Calculated properties

[SevenNet-0 (machine-learned potential)] Sr₂Sc₂O₅ (space group P4/mmm), ε_[100] = -2%, uniaxial: energy relative to the unstrained structure = -0.353 meV per atom, uniaxial stress (tension positive) = 0.238 GPa
[r²SCAN] Hf3InO (space group Cmcm), +3% biaxial strain in the (001) plane (remark: doubtful): energy relative to the unstrained structure = 22.26 meV per atom
[r²SCAN] CdBr₂, two-dimensional structure, uniaxially strained in-plane by +2%, normal to a shortest lattice vector, remaining dimensions unchanged: energy relative to the unstrained structure = 1.281 meV per atom, 2D uniaxial stress σ (positive in tension) = 0.565 N/m
[EAM (force field)] γ-TiAl (space group P4/mmm), +0.75% uniaxial strain along [110]: energy relative to the unstrained structure = 0.098 meV per atom, uniaxial stress (tension positive) = 0.240 GPa
[PET-OMat-S+D3(BJ) (machine-learned potential)] C₂₄H₁₈N₆ (space group P1̄), (010) plane strained biaxially by -1.2% (remark: doubtful: it relaxed to a cell whose proportions differ from the given one's by over 8%): energy relative to the unstrained structure = 0.177 meV per atom, mean in-plane normal stress in the tension-positive convention = -0.079 GPa
[MACE-MPA-0 (machine-learned potential)] CoPt3GeSi3 (space group Pm), -2.4% biaxial strain in the (010) plane, other dimensions held: energy relative to the unstrained structure = 23.43 meV per atom, mean in-plane normal stress in the tension-positive convention = -11.33 GPa
[PET-MAD-S 1.6 (machine-learned potential)] Be₂Zn₂STe₃ (space group R3m), sheared by +2.25% between the [112̄0] and [0001] axes: energy relative to the unstrained structure = 1.126 meV per atom, τ = 0.687 GPa
[r²SCAN+D3(BJ)] Nb₂GeSe₂ (space group R3̄m), ε_[11̄00] = -3.6%, uniaxial: energy relative to the unstrained structure = 8.991 meV per atom, uniaxial stress (tension positive) = -4.057 GPa